- Cs<sub>2</sub>Hg<sub>2</sub>InPb (C2/m): DFT (r2SCAN) average volume per atom 35.9 Å3/atom
- AsP<sub>2</sub>SbSe<sub>6</sub> (P1), NM calculation: vdW-DF-cx average volume per atom 24.8 Å3/atom
- BaMnFe4O8 (P-62m): r2SCAN+U average volume per atom 13.2 Å3/atom
- Sr2Sn (Fm-3m): DFT-PBE ΔE<sub>f</sub> -0.59 eV/atom